Computed values

Calculations on Zr2InAl in P4/mmm with r2SCAN+rVV10 yield a DOS within ~0.2 eV of EF of 0.653 states/eV per atom and a mean Fermi speed of 4.255 10⁵ m/s.

Calculations on a neutral Hf vacancy (16-fold site) in Hf4SiC2 in P21/m (28-atom cell) with r²SCAN yield a maximum change in position of a host atom of 0.197 angstrom.

With HSE, we obtain for Ba3Cu2O14Si4Sr in Cm, No. 8 an arithmetic mean of the Voigt and Reuss shear moduli of 44.21 GPa, a Young's modulus E in the Hill approximation of 114.3 GPa, a largest local magnetic moment (spin contribution) of 0.783 μB, an enthalpy of mixing ΔH_mix from the P-421m end members Ba2CuSi2O7 and Sr2CuSi2O7 of -0.043 meV atom⁻¹, a Hill-averaged Poisson ratio of 0.292 and a polycrystalline longitudinal sound velocity of 5.810 km/s.

With PBEsol+SOC, we obtain for CaSn2Se3 in C2/m (remark: doubtful) an electron effective mass m* of 0.17 m0.

Calculations on AgSSe2SrY in Cmcm, No. 63 with GGA-PBEsol yield a lowest optical phonon frequency at Γ (imaginary shown as negative) of 55.10 cm-1.

With r²SCAN, we obtain for Zr substituting for Cr in AlB2-type chromium diboride in P6/mmm, No. 191 (on 1 of 8 sublattice sites) an a-axis length of 3.004 angstrom, a c-axis lattice parameter of 3.148 angstrom, a mean distance between the dopant and its 12 nearest neighbours of 2.404 angstrom and a relative change in volume per atom of 4.731 %.

With r²SCAN, we obtain for Au5CuY8Zn2 in I4/mmm, No. 139 a volume of 22.7 Å³ per atom.

Calculations on TiNi4 in I4/m with WC yield a DOS within ~0.4 eV of EF of 1.251 states/eV per atom.

With GGA-PBEsol, we obtain for Mg substituting for vanadium in CSV2 in P63/mmc, No. 194 (on 1 of 16 sublattice sites) an a-axis length of 3.094 angstrom, a c-axis lattice parameter of 10.65 angstrom, a mean distance between the dopant and its 3 nearest neighbours of 2.154 angstrom and a relative change in volume per atom of 1.294 %.

Calculations on Ga substituting for Si (10-fold site) in Si3Y5 in Fmmm, No. 69 (on 1 of 12 sublattice sites) with OFR2 (remark: doubtful: it includes the strain energy of another functional's geometry) yield a substitution energy of 0.17 eV.

Calculations on a neutral As vacancy in CuAu-ordered Ga2AsSb in P-4m2 (32-atom cell, from the pure elements) with PET-OMAD-S+D3(BJ) (machine-learned potential) yield a formation enthalpy of 2.72 eV.

With GGA-PBEsol, we obtain for CoPtZr4 in P4/mcc, No. 124 a formation energy from the elements of -0.54 eV atom⁻¹.

Calculations on N substituting for S (site 4 of 4) in TaWV2S8 in P-6m2 (1 in 24) with DFT-LDA (remark: doubtful: it includes the strain energy of another functional's geometry) yield a substitution energy of 1.25 eV.

With GFN1-xTB (tight binding), we obtain for GaAl3P2As2 in Amm2 an arithmetic mean of the Voigt and Reuss shear moduli of 33.45 GPa, a Young's modulus E in the Hill approximation of 86.12 GPa, a Hill-averaged Poisson ratio of 0.287, a Vickers hardness predicted by an empirical model of 5.051 GPa, a polycrystalline longitudinal sound velocity of 5.698 km/s and a transverse wave speed cT in a polycrystalline solid of 3.113 km/s.

Calculations on a neutral Ti antisite on the Bi site in BiC2GeTi4 in P-6m2, No. 187 (32-atom supercell, elemental reference states) with vdW-DF3-opt2 (remark: doubtful) yield a formation enthalpy of -0.29 eV.

With GGA-PBEsol, we obtain for Au2GaSn2 in Cmc21, No. 36 a formation energy from the elements of -0.15 eV atom⁻¹.

Calculations on Ga substituting for Al (site 9 of 9) in AgAl9CuPt in P4mm, No. 99 (on 1 of 36 sublattice sites) with r²SCAN yield a substitution energy of 0.12 eV.

With HSE03, we obtain for a neutral N interstitial defect in Mo2TaW in Imm2, No. 44 (calculated in a cell of 36 atoms) a DOS within ~0.4 eV of EF of 0.393 states/eV per atom.

With r²SCAN, we obtain for CaNi2O8P2 in R-3, No. 148 an a-axis length of 4.742 angstrom and a c-axis lattice parameter of 21.22 angstrom.

With PET-OMAD-S (machine-learned potential), we obtain for RbZnInAs2 in C2/m a lowest optical phonon frequency at Γ (imaginary shown as negative) of 30.78 cm-1.

With DFT-LDA, we obtain for P substituting for Si (next to 2 Ge and 2 Si) in ordered Ge0.375Si0.625 in P-4m2, No. 115 (on 1 of 20 sublattice sites) (remark: doubtful: it includes the strain energy of another functional's geometry) a substitution energy of 0.23 eV.

Calculations on a neutral O vacancy (site 4 of 4) in LaNaNiO6W in P21/m, No. 11 (40-atom supercell, elemental reference states) with BEEF-vdW (remark: doubtful: it includes the strain energy of another functional's geometry) yield a formation enthalpy of 4.05 eV.

With HSE03, we obtain for the (110) surface of InAl5 in P4/mmm (8.3 Å film) an electron work function of 4.24 eV.

With DD-RSH-CAM, we obtain for a neutral Mg vacancy in AsMg4P2Rb in P4/mmm, No. 123 (calculated in a cell of 32 atoms) a calculated width of the largest electronic gap close to EF of 0.820 eV, a calculated HOMO-LUMO gap of 0.000 eV, a cell spin magnetic moment of 2 μB and a largest local magnetic moment (spin contribution) of 0.461 μB.

With HSEsol, we obtain for GaLa2Ni2 (010) in C2/c, No. 15 (11.0 Å thick) a DOS within ~0.2 eV of EF of 0.608 states/eV per atom.

With TASK, we obtain for ordered Ga0.5Al0.5P (001) in P2/m, No. 10 (19.4 Å thick) a conduction band minimum below the vacuum level of 3.59 eV.

Calculations on ordered In0.25Al0.75As (11-20) in P3m1, No. 156 (10.2 Å thick) with N12-SX yield an ionization potential of 5.50 eV.

Calculations on Al5NiPdSr in Imm2, No. 44 with GGA-PBEsol yield a volume of 17.9 Å³ per atom.

Calculations on In substituting for Au in Ag3AuBa2Sn4 in P-4m2, No. 115 (on 1 of 4 sublattice sites) with r²SCAN yield a DOS within ~0.4 eV of EF of 0.434 states/eV per atom.

Calculations on Ge2NbSb2Zr in P4mm, No. 99 with r²SCAN yield an a-axis length of 3.773 angstrom and a c-axis lattice parameter of 8.483 angstrom.

Calculations on Pt substituting for Ag (site 1 of 3) in Sc6IrAg5 in Immm (1 in 10) with r²SCAN yield an a-axis length of 4.776 angstrom, a length of lattice vector b of 6.717 angstrom, a c-axis lattice parameter of 14.30 angstrom, a mean distance between the dopant and its 14 nearest neighbours of 3.093 angstrom and a relative change in volume per atom of -0.982 %.

With SCAN, we obtain for Li substituting for In in corundum-type In2O3 in R-3c (25% Li) a cell spin magnetic moment of 2 μB and a largest local magnetic moment (spin contribution) of 0.368 μB.